{"compound": "tetragonal (P42/nmc) ZrO2 with Y on 6.25% of the cation sites and Cl on 3.12% of the anion sites", "system": "stress-free, one quasi-random Zr30Y2O62Cl2 cell", "method": "r2SCAN", "remark": "not checked against measurements", "smallest pseudocubic lattice constant [Å]": 5.154, "bpc (apc ≤ bpc ≤ cpc) [Å]": 5.170, "largest of the three pseudocubic cell lengths [Å]": 5.312}